Computed values

WMg3O6 (space group P21/c, no. 14) by r2SCAN -> formation energy -2.7 eV/atom
ThAsS (space group P4/nmm, no. 129) by TM (remark: doubtful: it includes the strain energy of another functional's geometry) -> formation energy -1.7 eV/atom
IrTiO4 (space group Pmn21, no. 31) by HSE06 (remark: doubtful: it includes the strain energy of another functional's geometry) -> formation energy -1.9 eV/atom
Hf2CuLaN4 (space group Cmcm, no. 63) by PET-OMAD-S (machine-learned potential) -> formation energy -1.4 eV/atom
Sr6Te2SeI6 (space group C2/m, no. 12) by rMS-RPBEl (remark: doubtful: it includes the strain energy of another functional's geometry) -> formation energy -1.8 eV/atom
Hf4CN (space group Cmmm, no. 65) by r2SCAN -> formation energy -1.1 eV/atom
TaPdF6 (space group C2/m, no. 12), two-dimensional structure, 1-layer slab by rVV10 -> formation energy -2.5 eV/atom
Ag3CuPd6Sb2 (space group Cm, no. 8) by PBEsol -> formation energy -0.2 eV/atom
V6Ta7 (space group R-3m, no. 166) by r2SCAN+rVV10 -> formation energy -0.1 eV/atom
Cu2YLaS2Te2 (space group Pc, no. 7) by HSE06 -> formation energy -1.4 eV/atom
In4Ga2PAs5 (space group Pm) by PET-MAD-S 1.6 (machine-learned potential) -> formation energy -0.4 eV/atom
Sc2MgGeO6 (space group R3, no. 146) by AM05 (remark: doubtful: it includes the strain energy of another functional's geometry) -> formation energy -2.8 eV/atom